We ran r2SCAN on CsF6GeNa (space group Pbcm) and found that its hole mass parallel to the c-axis is 5.7 m₀.
When ordered BeSn0.5Ge0.5As2 (space group I-4) is calculated with r2SCAN, the effective mass of electrons in the (001) plane is 0.28 m₀ and the electron effective mass along [001] is 0.88 m₀.
We ran r2SCAN+rVV10 on InKSSe2Si (space group C2/m) and found that its b-axis hole effective mass is 0.33 m₀, its effective mass of holes at an angle of 8° to [10−1] is 2.4 m₀ and its effective mass of holes at an angle of 12° to [101] is 5.3 m₀.
We ran r2SCAN on CrHo2S4 (space group Pca21) and found that its E_f is -2.0 eV per atom.
When BiCaO3 (space group Pnma) is calculated with r2SCAN, the unscreened Drude ħω_p is 1.76 eV, the smallest principal value of unscreened ħω_p is 0.49 eV, the position of the lowest plasmon resonance is 1.21 eV, the width of the transparent window on the high-energy side of the plasmon is 0.11 eV, the solar energy absorption of an opaque layer is 75 % and the luminous transmittance of a 10 nm thick film is 73 %.
When Li2Se6Sn3U (space group C2/m) is calculated with r2SCAN+rVV10 shifted to the HSE06 gap, the static refractive index n(0) is 3.11, the electronic contribution to the dielectric constant is 9.67, the refractive index at 589 nm is 3.55, the static electronic birefringence is 0.216, the birefringence Δn at 589 nm is 0.294 and the optical absorption edge at 1 μm⁻¹ (direct transitions only) is 1.58 eV.
When GeSe6Sn5 (space group C2/m) is calculated with r2SCAN+rVV10, the E_f is -0.4 eV per atom.
When IrNi2 (space group Immm) is calculated with r2SCAN, the abs. cross section per particle volume (small sphere in water, 400–700 nm) is 10 μm²/μm³ and the abs. cross section per particle volume (small sphere in water, 700–1350 nm) is 2.7 μm²/μm³.
We ran r2SCAN+U shifted to the HSE06 gap on Ba2CrNbO6 (space group Fm-3m) and found that its static refractive index n(0) is 2.22, its electronic contribution to the dielectric constant is 4.93, its refractive index at 589 nm is 2.29, its Vd is 23, its optical absorption edge at 1 μm⁻¹ (direct transitions only) is 4.41 eV and its computed excess of the optical onset over the energy gap is 0.90 eV.
We ran r2SCAN+rVV10 on Se4SnY2 (space group Fd-3m) and found that its computed energy band gap is 1.4 eV.
When Co3Hf2Sc (space group P4/mmm) is calculated with r2SCAN, the lightness in the CIE L*a*b* color space is 72, the colour parameter a* is -2, the CIELAB b* is -6 and the C* is 6.
We ran r2SCAN on Ag2GeHgS4 (space group I-42m) and found that its B0 is 61 GPa.